Simulation summary

We ran r²SCAN with a full core hole on an O atom (neighbours Ga at 1.85 Å (which has 4 O), Ga at 1.88 Å (5 O), Zn at 1.94 Å (4 O)) in amorphous InGaZnO4 (cooled at 3 K/ps) (defect-free, quenched sample 1, 1 eV broadening, energy scale calibrated to ZnO's measured peak) (remark: such values missed their lab check; a learned potential made the glass) and found that its oxygen K-edge photoabsorption onset (defined by σ reaching 0.25 Mb) is 532.79 eV, its intensity-weighted mean energy of the O K-edge absorption (528–548 eV) is 538.51 eV, its E_peak (O K-edge XAS, peak 1 of 2) is 535.2 eV and its position of the 2nd of 2 oxygen K-edge absorption peaks is 545.0 eV.

When the reaction O-AlMeCl* + H2O → O-AlCl(OH)* + CH4 (co-reactant's ligand exchange; following O-H* + AlMe2Cl → O-AlMeCl* + CH4; the grafted Al is bonded to one O and one OH of the surface) on alpha-cristobalite SiO2 (101) surface, single silanol coverage 4.9 /nm² (lateral cell area of 1.63 nm²) is calculated with r²SCAN+rVV10, the d(Al–O) at the TS (bond formed) is 1.82 angstrom, the d(H–O) at the TS (bond formed) is 1.44 angstrom, the d(H–C) at the TS (bond formed) is 1.34 angstrom, the R(O-H) in the transition-state geometry, shorter of the two bonds broken is 1.06 angstrom, the transition-state interatomic distance of the O–H bond broken in the reaction, larger of two values is 1.32 angstrom and the TS bond length of the Al–C bond that is cleaved is 2.04 angstrom.

We ran DD-PBE0 on HSE06 geometries on the V_{Hf} defect in m-hafnium oxide (charge -1, spin 1/2, about C1 symmetry, nucleus: Hf with 7 O at 1.91 to 2.73 Å, 2.73 Å from the atom with the most spin) (remark: the state is in doubt; the isotropic part lacks core polarization) and found that its ¹⁷⁷Hf isotropic hyperfine parameter a_iso is -4.05 MHz and its ¹⁷⁷Hf dipolar HFC A_dip (A∥ = A_iso + 2A_dip) is -0.19 MHz.

When SiMe3(NMe2) adsorbed on bare Si(100), with buckled dimers (p(2×2)) (coverage 0.85 per nm², intact) is calculated with RPA+rSE@PBEsol//r²SCAN+rVV10 (remark: not checked against measurements), the adsorption energy, negative when adsorption is favourable is -1.67 eV.

When an In atom (bonded to 6 O at 2.05 to 2.62 Å) in amorphous InGaZnO_x (In/Ga/Zn molar ratio 3/1/1) (quenched structure 1, no defects) is calculated with HSE06 on r²SCAN geometries (remark: such values missed their lab check, which had only other elements; a learned potential made the glass), the nuclear quadrupole interaction constant C_Q(¹¹⁵In) is 227 MHz.

When bcc Mo(211) slab with one Ti adsorbate atom per surface supercell (in-plane cell area 146 Å²) is calculated with r²SCAN + Boltzmann transport (remark: this method missed its lab check), the non-specularity 1 − p of electron scattering (0 if specular) is 0.597, the thickness-normalized surface resistivity contribution, Δρ·t per surface, thick film, current-direction average is 6.85 μΩ cm nm, the Δρ·d per surface, thick-film limit, I ∥ [1-1-1] is 6.25 μΩ cm nm, the Δρ·d per surface, thick-film limit, I ∥ [01-1] is 7.45 μΩ cm nm, the non-specular (diffuse) scattering cross section per defect is 31.2 Å² and the increase in ρt over the clean surface, normalized to 1 defect per nm² is 3.58 μΩ cm nm.

When dichlorobis(cyclopentadienyl)hafnium adsorbed on Cu2O(100) with bridging OH at an areal density of 5.6/nm², standing in for copper's native oxide (10 Pa gas pressure, 1.43 nm² cell) is calculated with transition-state theory on r²SCAN+rVV10 (remark: not checked against measurements), the log10 of the equilibrium site occupancy (fraction of sites) by the intact molecule at 250 °C, neglecting reactions is -3.1.

We ran HSE06 on the (V_{N}–P_{Si}) defect complex in β-silicon nitride in P63/m (S = 1/2 center of charge -3 and roughly Cs symmetry, on the N site coordinated by 3 Si at 1.74 Å on average) (remark: its atoms moved far from the named sites) and found that its combined contribution of all nitrogen atoms to the net spin magnetisation is 0.32 electrons, its combined contribution of all phosphorus atoms to the net spin magnetisation is 0.56 electrons and its combined contribution of all silicon atoms to the net spin magnetisation is 0.13 electrons.

When the reaction MoF6 → MoF5* + F* at a full inhibitor layer of butylphosphonic acid (bound by BuPO3H2 + OH* → PC4H10O3* + H2O; 5.4 per nm²), less one molecule per cell, on a-Al2O3 (7.2 OH/nm²) (slab cell with a surface area of 1.11 nm²) is calculated with rev-vdW-DF2//r²SCAN+rVV10 (remark: not checked against measurements; a higher saddle may lie on the way; an unconfirmed saddle; one patch of a glass that a learned potential made; the reference layer relaxed to a lower form; the slab has a lower form), the ETS relative to the separated reactants is 0.59 eV, the reaction barrier from the adsorbed state is 1.23 eV and the transition-state energy difference between the inhibited and uninhibited surfaces (inhibited − uninhibited, each at its best site) is 2.02 eV.

We ran r²SCAN on a Zn atom (bonded to 4 O; 3.08 Å from the defect) at interstitial H (charge -1; as a hydroxyl; nearest metals Zn at 2.4 Å, Zn at 2.5 Å, Zn at 2.6 Å, In at 2.8 Å and Zn at 3.1 Å) in amorphous InGaZnO_x (In/Ga/Zn molar ratio 1/1/2) (remark: such values missed their lab check; a learned potential made the glass; it may ionize in a larger cell; metals trap two of the electrons, and in HSE06 such forms are almost never as stable as charge +1) and found that its ⁶⁷Zn NMR quadrupolar coupling parameter C_Q is 14.7 MHz and its EFG asymmetry parameter η is 0.23.

When F_O in amorphous In-Ga-Zn-O (In:Ga:Zn = 3:2:1) (averaged over sites, EF = CBM, ½F2 and ½O2 references) is calculated with DD-PBE0 (remark: a learned potential made the glass; not checked against measurements; some of its traps are shallow in r2SCAN, and may ionise in a larger cell), the defect formation energy, q = -1 is 0.25 eV.

We ran transition-state theory on PBEsol on a single adatom of Al at a step of type A (square microfacet) on Ru(0001) (remark: the same calculation in r2SCAN+rVV10 missed its lab check on barriers; the prefactor is assumed, and may be tenfold off) and found that its single-path rate of adatom descent at the step via atomic exchange at 25 °C is 320 s⁻¹, its single-path rate of adatom descent at the step via atomic exchange at 100 °C is 33000 s⁻¹, its single-path rate of adatom descent at the step via atomic exchange at 250 °C is 6.8e+06 s⁻¹ and its single-path rate of adatom descent at the step via atomic exchange at 400 °C is 1.3e+08 s⁻¹.

When the reaction Si-O + H2O → Si-OH + H-O of one molecule with one Si-O bond in borosilicate glass with four B to 15 Si (modelled as Si30B8O72) (lowest found in a search over such bonds) is calculated with rev-vdW-DF2 on r²SCAN+rVV10 geometries (remark: the same calculation in r2SCAN+rVV10 missed its lab check on reaction energies; the glass is a bond-switching model), the ΔrE relative to the infinitely separated molecule and glass, negative if exoergic is -0.63 eV.

When a surface Pt atom (bonded to 9 Pt, and to Mo of the adsorbate; 0.1 Å below the adsorbate-free surface's top heavy atom) beside the adsorbed product of the step Mo(CO)6 → Mo(CO)5* + CO* on bare Pt(111) slab (adsorbed at an areal density of 0.94/nm²) is calculated with r²SCAN ΔSCF on r²SCAN+rVV10 geometries (remark: its lab check passed, but had no case like this; the program warned about the relaxation's electronic state; the product may have lower forms), the EB(Pt 4f7/2) (EF = 0, calibrated to one experimental line) is 71.27 eV, the Pt 4f7/2 chemical shift referenced to the substrate's own Pt 4f7/2 line is 0.21 eV, the Pt 4f7/2 CLS in the initial-state approximation, relative to the substrate peak is 0.03 eV and the ΔBE_final(Pt 4f7/2) vs. substrate peak is 0.18 eV.

When a surface Ni atom (bonded to 6 Al and 4 Ni, and to S of the adsorbate; 0.1 Å above the adsorbate-free surface's top heavy atom) beside intact adsorbed BuSH on bare NiAl(110) (coverage 1.08 per nm²) is calculated with RPBE ΔSCF on r²SCAN+rVV10 geometries (remark: its lab check passed, but had no case like this), the EB(Ni 2p3/2) (EF = 0, calibrated to one experimental line) is 852.78 eV and the Ni 2p3/2 chemical shift referenced to the substrate's own Ni 2p3/2 line is -0.09 eV.